Simulation summary

Crystal	Space group	System	Theory	Remark	Result
WMoO2S2	P-6m2	neutral W vacancy, 24-atom cell, from the pure elements	optB86b-vdW	doubtful: it includes the strain energy of another functional's geometry	energy of formation 5.61 eV
rhombohedral GeSiC2	R3m, No. 160	(11-20) surface, H-terminated 9.5 Å slab	LDA	-	electron affinity χ 2.86 eV